Al3Sb2As (I-4m2, No. 119)
functional: DFT-LDA
electron band mass: 0.14 m₀

ordered Ta0.25Nb0.75N (Pmm2, No. 25)
functional: DFT (PBE)
electron band mass: 0.48 m₀

MnTe (Cmc21, No. 36), under uniaxial strain of +0.75% in the [010] direction
functional: vdW-DF2
remark: doubtful: the k-points may have missed a band edge, or a crossing of bands
electron band mass: 1.74 m₀

ScGaN2 (P2/m), on the lattice of ScInN2
functional: r2SCAN meta-GGA
electron band mass: 0.56 m₀

HfWO5 (I4mm)
functional: DFT (PBE)
electron band mass: 0.46 m₀

ordered Ga0.5Al0.5P (P3m1, No. 156), at 2 GPa
functional: DFT (PBE)
electron band mass: 0.29 m₀

rutile TiO2 (P42/mnm), -3% biaxial strain in the (001) plane
functional: PW91
remark: doubtful
electron band mass: 0.88 m₀
lab value: unstrained TiO2 (anatase, I41/amd): electron mass = 1 m_e (smallest effective mass, slightly oxygen-deficient)

ordered Sn0.5Si0.5SeF (Pmn21, No. 31)
functional: rev-vdW-DF2
electron band mass: 3.84 m₀

Ga5AlN6 (P3m1, No. 156), under uniaxial strain of +0.5% in the [11-20] direction
functional: DFT (PBEsol)
electron band mass: 0.19 m₀

Cs3AgO (P63/mmc), -3% biaxial strain in the (10-10) plane, other dimensions held
functional: DFT (PBEsol)
remark: doubtful
electron band mass: 0.49 m₀

InGaAl3N5 (R3m), -1% biaxial strain in the (0001) plane
functional: r2SCAN meta-GGA
electron band mass: 0.26 m₀

ScAl3O6 (R3, No. 146)
functional: r2SCAN meta-GGA
electron band mass: 0.92 m₀

CuAu-ordered Ga0.5Al0.5N
functional: MS2
electron band mass: 0.24 m₀

RbMg4ScAs4 (P2/m, No. 10)
functional: DFT (PBE)
electron band mass: 0.38 m₀

SnSi5C6 (P3m1)
functional: DFT (PBEsol)
electron band mass: 0.45 m₀

ordered CsCl0.5Br0.5 (P4/mmm, No. 123), +1.5% biaxial strain parallel to (001)
functional: PBEsol+D3(BJ)
electron band mass: 0.48 m₀

YScIn2N4 (Pmm2, No. 25), under uniaxial strain of +0.8% in the [100] direction
functional: mBJ
electron band mass: 0.27 m₀

Sr2PtSO6 (I4/m, No. 87)
functional: DFT (PBEsol)
electron band mass: 1.27 m₀

B1 ZnO, +1.6% biaxial strain parallel to (001)
functional: DFT (PBEsol)
electron band mass: 0.18 m₀
lab value: unstrained ZnO (phase not stated): electron mass = 0.24 m_e (single crystal, bare mass, magnetic field perpendicular to c, cyclotron resonance)

ordered Hf0.5Zr0.5Si0.5Ge0.5O4 (I-4m2, No. 119)
functional: PBE+rVV10L
electron band mass: 1.47 m₀

LaLuAl2O6 (R32, No. 155)
functional: rSCAN
electron band mass: 1.48 m₀

SiO2 (Pna21), -3% biaxial strain in the (001) plane
functional: PBE+D3(BJ)
electron band mass: 0.53 m₀
lab value: SiO2 (amorphous): electron mass = 0.5 m_e (film, tunnelling effective mass, thermally grown thin oxide, Fowler-Nordheim tunnelling)

ordered Sn0.5Si0.5C (R3m, No. 160)
functional: DFT (PBEsol)
electron band mass: 0.31 m₀

Li8PbO6 (R-3, No. 148)
functional: PBE+U
electron band mass: 0.63 m₀

InGaO3 (R3c, No. 161), -1.5% biaxial strain parallel to (11-20)
functional: DFT (PBE)
electron band mass: 0.17 m₀

InAl2Sb3 (P1, No. 1)
functional: r2SCAN+D3(BJ)-ATM
remark: doubtful
electron band mass: 0.19 m₀

ordered Ge1.5Si1.5N4 (P-6, No. 174)
functional: DFT (PBE)
electron band mass: 0.36 m₀

Pb2F3Cl (R3m, No. 160)
functional: r2SCAN meta-GGA
electron band mass: 0.85 m₀

SnSi2O6 (C2)
functional: WC
electron band mass: 0.58 m₀

KAuS (Cmcm, No. 63), under uniaxial strain of -2.4% in the [001] direction
functional: DFT (PBEsol)
electron band mass: 0.42 m₀

ScTaO4 (Cmmm), on the lattice of YTaO4
functional: DFT (PBEsol)
remark: doubtful
electron band mass: 0.91 m₀

Sc5In2N7 (I4/mmm, No. 139)
functional: r2SCAN meta-GGA
electron band mass: 0.29 m₀